Calculated properties

[PET-OMat-S+D3(BJ) (machine-learned potential)] CdGaAsSe (R3m, #160): formation energy per atom = -0.39 eV/atom
[DFT-PBEsol] Ga₃Al₄P₇ (I4̄m2, #119): theoretical E_g (direct) = 1.483 eV
[DFT-PBEsol] Fe₄Pd₅ (I4/mmm, #139): cell length a = 7.967 Å, c = 3.794 Å, crystal density = 10.42 g/cm³, average distance from each atom to its closest neighbor = 2.589 Å
[r2SCAN+rVV10] Ti₆BAs₂ (P6̄2m, #189), on the lattice of Ti6BP2: DOS within ~0.2 eV of E_F = 0.345 states/eV per atom
[r2SCAN+D3(BJ)-ATM+SOC] LuAlBr₆ (C2, #5): volume per atom = 30.4 Å3/atom
[DFT-PBEsol] RuCu₂Ag (P3m1, #156): formation energy per atom = 0.29 eV/atom
[DFT-PBEsol] W₂TiMoSi₄ (Pm, #6): lowest q = 0 optical phonon frequency ν_opt (minus sign if imaginary) = 105.7 cm⁻¹, dimensionless electron–phonon coupling λ_el-ph = 0.492, electron mean free path at 300 K = 3.589 nm
[DFT-HSE06] Sc₃AlC (Cmmm, #65), on the lattice of Sc3AlO: DOS within ~0.2 eV of E_F = 0.365 states/eV per atom
[DD-r2SCANH] Ga₅AlAs₆ (P3m1, #156): theoretical energy gap = 1.51 eV
[DFT-PBEsol] InGa2P3 (P3m1), +0.8% biaxial strain in the (0001) plane: volume per atom = 22.0 Å3/atom
[DFT-r2SCAN] Pt₃RhCu₂Al₆ (I4mm, #107), -2% biaxial strain in the (001) plane: DOS within ~0.4 eV of E_F = 0.336 states/eV per atom, total energy per atom referenced to zero strain = 5.403 meV atom⁻¹, average in-plane stress (tensile positive) = -2.449 GPa
[DFT-HSE06] TaNbZn (P4/nmm): formation energy per atom = 0.13 eV/atom